{"compound": "AsBaSe2", "space_group": "C2", "system": "p-type carriers", "method": "r²SCAN + spin-orbit coupling", "Seebeck coefficient at 900 K (doping 1e+18 per cm³) [μV/K]": 764, "Seebeck coefficient at 900 K (doping 1e+19 per cm³) [μV/K]": 570, "Seebeck coefficient at 900 K (doping 1e+20 per cm³) [μV/K]": 373, "Seebeck coefficient at 900 K (doping 1e+21 per cm³) [μV/K]": 179}
{"compound": "tetragonal O3PbTe", "method": "DFT (r2SCAN)", "strongest Raman line [cm-1]": 125, "strongest Raman line percent of area": 14, "strongest Raman line efficiency [×10⁻⁹ per cm per sr]": 410, "total Raman efficiency [×10⁻⁹ per cm per sr]": 3000, "mean electronic permittivity": 4.94}
{"compound": "F6Mn2Sr", "space_group": "P-31m", "method": "r²SCAN+U", "computed band gap [eV]": 3.45}
{"compound": "CsPt2Se3", "space_group": "R-3m", "method": "r²SCAN+rVV10", "remark": "without LO-TO splitting", "top optical phonon [cm⁻¹]": 228}
{"compound": "MgNi2TeO6", "space_group": "P21/c", "system": "at 300 K", "method": "r²SCAN+U", "cubic forces at classical thermal displacements percent of harmonic": 14, "four phonon percent of heat carrying phonons scattering": 14, "tunnelling percent of conductivity": 21}
{"compound": "La6Ge3S14", "space_group": "P3", "system": "holes", "method": "r²SCAN + spin-orbit coupling", "highest power factor over relaxation time (300 K) [×10¹⁰ W/(m K² s)]": 5.5, "highest power factor over relaxation time (600 K) [×10¹⁰ W/(m K² s)]": 5.8, "highest power factor over relaxation time (900 K) [×10¹⁰ W/(m K² s)]": 4.9}
{"compound": "As4MgSn2Zn", "space_group": "I-4", "method": "r²SCAN+rVV10 and r²SCAN", "remark": "signs depend on the cell's orientation", "piezoelectric stress coefficient (e14) [C/m²]": 0.03, "piezoelectric stress coefficient (e15) [C/m²]": 0.02, "piezoelectric stress coefficient (e31) [C/m²]": 0.00, "piezoelectric stress coefficient (e36) [C/m²]": -0.02}
{"compound": "L21 Au2InSc", "method": "DFT (r2SCAN)", "plasma energy [eV]": 6.1, "root mean square Fermi speed [×10⁶ m/s]": 0.80, "states of both spins at Fermi level [per eV per atom]": 0.43, "electron phonon coupling lambda": 0.67, "transport electron phonon coupling": 0.73, "phonon energy below which half of the transport coupling lies [meV]": 5.3}
{"compound": "MoO4Zn", "space_group": "P21/c", "method": "DFT (r2SCAN)", "mean phonon frequency (Zn) [cm-1]": 176, "mean phonon frequency (Mo) [cm-1]": 293, "mean phonon frequency (O) [cm-1]": 438}
{"compound": "AgMnSe4Sn", "space_group": "Imma", "method": "DFT (r2SCAN)", "rms displacement at 298 K (Ag, a) [Å]": 0.155, "rms displacement at 298 K (Ag, b) [Å]": 0.128, "rms displacement at 298 K (Ag, c) [Å]": 0.142, "rms displacement at 298 K (Mn, a) [Å]": 0.112, "rms displacement at 298 K (Mn, b) [Å]": 0.118, "rms displacement at 298 K (Mn, c) [Å]": 0.110}
{"compound": "Cu2Se4SiZn", "space_group": "Pmn21", "method": "r²SCAN + spin-orbit coupling", "remark": "The undoped crystal's own electrons and holes change the coefficient by 10 μV/K or more up to 10¹⁸ per cm³ at 900 K, and the second set's often at heavier doping and lower temperature too. Those values hang on the gap, and on giving electrons and holes the same relaxation time. r2SCAN usually makes a gap too narrow. HSE06 gives these bands a gap of 1.64 eV", "undoped Seebeck coefficient (a, 600 K) [μV/K]": -374, "undoped Seebeck coefficient (a, 900 K) [μV/K]": -297, "undoped Seebeck coefficient (b, 600 K) [μV/K]": -691, "undoped Seebeck coefficient (b, 900 K) [μV/K]": -476, "undoped Seebeck coefficient (c, 600 K) [μV/K]": -651, "undoped Seebeck coefficient (c, 900 K) [μV/K]": -428}
{"compound": "Zn2In2S5", "space_group": "P63mc", "system": "at 600 K", "method": "r²SCAN+rVV10", "frequency below which heat is carried in 100 nm grains (50%) [cm-1]": 58, "frequency below which heat is carried in 100 nm grains (90%) [cm-1]": 112}